Computed values

## tmeda adsorbed on Al-terminated Ni2Al3(10-11), tmeda: tetramethylethylenediamine
detailed balance with unit sticking on r²SCAN+rVV10//rev-vdW-DF2 results
remark: the same calculation in rev-vdW-DF2 missed its lab check on binding energies
log10 of the desorption rate constant in s⁻¹ at 200 °C: 1.6
log10 of the desorption rate constant in s⁻¹ at 300 °C: 4.6
log10 of the desorption rate constant in s⁻¹ at 400 °C: 6.7